Calculated properties

crystal & symmetry & case & method & remark & result \\
\hline
C2H6N10O2 & P-1 & +1% equibiaxial strain in (001) & r²SCAN+D4 & doubtful & conduction-band effective mass 5.31 m0 \\
C6H16I2N2Pd & C2/c & external pressure of 1 GPa & r²SCAN-L & doubtful & hole effective mass (harmonic mean over directions) 2.226 m0 \\
WPt2SSe5 & P3m1 & - & r²SCAN+rVV10 & - & V/N 21.3 A^3/atom \\
Sc2Rh4Pd2B & I4/mmm & - & DFT (r2SCAN) & - & density 9.350 g/cm3; average nearest-neighbor distance 2.234 Å; unit-cell parameter a 5.678 Å; lattice constant c 7.991 Å; average first-shell bond length around the Pd site 2.084 Å \\